Task: estimate the r2SCAN+rVV10 result for orthorhombic Al$_{12}$P$_{10}$SbAs in Amm2 (remark: doubtful: it includes the strain energy of another functional's geometry).
Answer: ΔH$_{mix}$ relative to Al$_6$P$_5$As (Pmm2) and Al$_6$P$_5$Sb (Pmm2) 1.852 meV atom⁻¹